DFT results

* CoSnS3 in R3c, spins alternating (0001) planes: DFT (PBE) computed energy band gap 0.00 eV